[a mean-field microkinetic model on r2SCAN+rVV10//rev-vdW-DF2 (worse than guessing on published processes)] Rh(111) substrate under thermal ALD cycles of Rh(MeCp)(chd) followed by N2O, doses: 10 Pa for 2 s then 100 Pa for 10 s, with 5 s purges, chd: 1,3-cyclohexadiene (remark: this model missed its lab check; the model has no sink for the precursor's carbon, so any that stays limits growth; the slab's lower magnetic state isn't used; self-limited growth): net GPC (Rh, 400 °C) = 2.3 atoms/nm²